DFT results

Crystal, Symmetry, Case, Functional, Remark, Result, experimental value
NbWS2Se2, Pm, -, PBE+D3(BJ), -, ΔHf -0.89 eV atom⁻¹, -
NbMoSe4, P-6m2, "neutral Nb-on-Mo antisite, 24-atom cell", PBE+rVV10L, doubtful, density of states within about 0.4 eV of the Fermi energy 0.530 states/eV per atom, -
In5GaSe6, Cm, "atomically thin sheet, 2 layers", PBE+D3(BJ), doubtful, ionization energy 5.54 eV, -
cubic GaP(110) surface, -, 11.5 Å film, HSE06@PBE, -, ionization energy 5.75 eV, "ionisation energy = 5.98 eV (single crystal, (110) face, 1x1 surface)"